{"compound": "Ca5Zn4Ga(101) surface", "space_group": "P4/mmm, No. 123", "system": "3.5-Å-thick slab", "method": "r2SCAN+SOC", "workfunction [eV]": 3.07}
{"compound": "BaMgAu2Zn(100) surface", "space_group": "I-4m2, No. 119", "system": "8.7-Å-thick slab", "method": "TM", "workfunction [eV]": 3.35}
{"compound": "Ta2NbW2Mo4(100) surface", "space_group": "C2/m, No. 12", "system": "19.3-Å-thick slab", "method": "vdW-DF-cx", "workfunction [eV]": 3.90}
{"compound": "Fe5Co(11-20) surface", "space_group": "P-3m1, No. 164", "system": "5.9-Å-thick slab", "method": "HSE12s", "workfunction [eV]": 4.72}
{"compound": "IrCo2Cu2Al5(010) surface", "space_group": "C2/m, No. 12", "system": "4.0-Å-thick slab", "method": "BLYP", "workfunction [eV]": 3.80}
{"compound": "MgYSc2Zn4(10-10) surface", "space_group": "R-3m, No. 166", "system": "4.1-Å-thick slab", "method": "HSE06", "workfunction [eV]": 3.38}
{"compound": "HfNiGe2", "space_group": "P4/nmm", "system": "(100) surface, 9.5 Å film", "method": "HSE06", "workfunction [eV]": 4.34}
{"compound": "dizirconium silicide(001) surface", "space_group": "I4/mmm, No. 139", "system": "7.6-Å-thick slab", "method": "HSE06", "workfunction [eV]": 3.16}
{"compound": "WMo2Ru3", "space_group": "P-6m2", "system": "(11-20) surface, 5.5 Å film", "method": "LDA", "workfunction [eV]": 4.70}
{"compound": "NbMo2Al8", "system": "(100) film, about 14 Å thick, orientation given in the ordered crystal's axes, with copper in place of the outermost aluminum", "method": "PBEsol", "workfunction [eV]": 4.54}
{"compound": "BaIr4Ge6", "space_group": "I-42m", "system": "(001) surface, 4.5 Å film", "method": "r2SCAN+rVV10+SOC", "workfunction [eV]": 4.93}
{"compound": "Zr4ZnIn", "space_group": "C2/m", "system": "(110) surface, 14.5 Å film", "method": "r2SCAN", "workfunction [eV]": 3.73}
{"compound": "SnAsTe3", "system": "substitutional Pb impurity at the As site (Pb_As) in a sheet, on 1 of 7 sublattice sites", "method": "HSE06", "remark": "doubtful: the cells may differ in a second way, such as a distortion that only some of them made, so their differences needn't come from the stated change", "workfunction [eV]": 5.03}
{"compound": "YPd2Ga(001) surface", "space_group": "Pnma, No. 62", "system": "8.3-Å-thick slab", "method": "WC", "workfunction [eV]": 3.78}
{"compound": "Sc5RhAg4(101) surface", "space_group": "P4/mmm, No. 123", "system": "13.0-Å-thick slab", "method": "PBEsol", "workfunction [eV]": 3.49}
{"compound": "Co8Al(001) surface", "space_group": "I4/mmm, No. 139", "system": "3.5-Å-thick slab", "method": "r2SCAN", "workfunction [eV]": 4.46}
{"compound": "LaPd5Al2(100) surface", "space_group": "I4/mmm, No. 139", "system": "4.2-Å-thick slab", "method": "r2SCAN", "workfunction [eV]": 3.84}
{"compound": "Nb2Fe", "space_group": "I4/mmm", "system": "(100) surface, 6.2 Å film", "method": "r2SCAN", "workfunction [eV]": 3.89}
{"compound": "RuNi", "space_group": "P3m1", "system": "(11-20) surface, 3.9 Å film", "method": "HSE06", "remark": "doubtful", "workfunction [eV]": 4.20}
{"compound": "NbPtSi(110) surface", "space_group": "Pnma, No. 62", "system": "9.8-Å-thick slab", "method": "EV93", "workfunction [eV]": 3.93}
{"compound": "LaRhAl2(001) surface", "space_group": "Cmcm, No. 63", "system": "10.9-Å-thick slab", "method": "HSE06", "workfunction [eV]": 3.86}
{"compound": "HgSb2", "system": "(110) film, thickness ≈ 10 Å, Bi substituted for the outermost Sb", "method": "TM", "workfunction [eV]": 3.99}
{"compound": "LaInAl(11-20) surface", "space_group": "P-6m2, No. 187", "system": "9.5-Å-thick slab", "method": "PBEsol", "workfunction [eV]": 3.90}
{"compound": "Li2CdSb", "space_group": "Fm-3m", "system": "(110) surface, 4.7 Å film", "method": "LDA", "workfunction [eV]": 3.50}